Computed values

At the RPBE//r²SCAN+rVV10 level, the etch step (*Si)SiBr3 → *SiBr + SiBr2(g) (SiBr2 leaving) on Si(111) with one H on each top Si atom (1.15 nm² cell) (remark: r2SCAN+rVV10 missed its lab check on barriers) shows an activation barrier of 1.49 eV, a reverse barrier height referenced to the adsorbed products of 0.56 eV and an overall barrier including desorption (largest rise from any state to a later one) of 1.49 eV.
According to r²SCAN+rVV10, the etch step (*O)3SiF + HF(g) → (*O)2SiF2 + *OH (HF breaking the Si-O back bond, with a neighbouring group of the surface as the proton's relay) on α-cristobalite SiO2(101) with 4.9 single silanols per nm² (1.63 nm² cell) (remark: this method missed its lab check on barriers) has a reaction barrier with respect to the adsorbed reactant of 1.82 eV, a ΔETS (relative to the separated reactants) of 1.15 eV and an energy barrier for the back reaction of 0.94 eV.
According to r²SCAN+rVV10, the reaction Si2H6(g) → SiH3* + SiH3* (dissociative adsorption; the two halves go to the two atoms of one dimer) at whichever two nearby dimer atoms give the lowest path (bare Ge and bare Ge) on clean Si(001)-2×1, with its top three layers of Ge (2.36 nm² cell) (remark: this method missed its lab check on barriers) has an activation energy with respect to the adsorbed reactant of 1.00 eV, an energy of the transition state above the separated reactants of 0.45 eV, an activation energy for the back reaction of 2.40 eV and an overall barrier height, largest energy difference between any state and a later, higher one of 1.00 eV.
According to r²SCAN on r²SCAN+rVV10 geometries, the reaction Si-N + H2S → Si-SH + H-N of one molecule with one Si-N bond in amorphous Si3N4 (mean over 3 typical bonds) (remark: barely checked against measurements; a learned potential made the glass; probably about 0.2 eV too low, to judge by coupled cluster on molecules; many such bonds gave no path; at some sites the attacked bond doesn't fully break; at some sites the search may have missed a lower form; at some sites a higher saddle may lie on the way; at some sites it includes the molecule's move from another atom, where it may react more easily) has an activation energy Ea from the lowest-energy pre-reaction state at the bond of 0.88 eV.